GaN with 4.17% cation-site Yb doping in the layered-hexagonal (h-BN-type) phase, layers held planar, fully relaxed, single Ga₄₆Yb₂N₄₈ SQS; LDA (remark: not checked against measurements); energy above the wurtzite phase: 448.4 meV per formula unit
Al₀.₇₅Sc₀.₂₅N with 8.33% cation-site La doping in the layered-hexagonal (h-BN-type) phase, layers held planar, fully relaxed, single Al₃₂Sc₁₂La₄N₄₈ SQS; GGA-PBEsol (remark: not checked against measurements); energy above the wurtzite phase: 135.4 meV per formula unit
B1-phase AlN with Mg occupying 25% and Ta occupying 12.5% of cation sites, fully relaxed, single Al₃₀Mg₁₂Ta₆N₄₈ SQS; HSE06 on r2SCAN+rVV10 geometries (remark: the same calculation in r2SCAN+rVV10 missed its lab check); energy above the wurtzite phase: 103.2 meV per formula unit
layered hexagonal (held flat) ZnO with uncompensated vacancies on 6.25% of the O sites, supercell of Zn₄₈O₄₅, σij = 0 for all components; GGA-PBEsol (remark: not checked against measurements); energy above the wurtzite phase: 131.6 meV per formula unit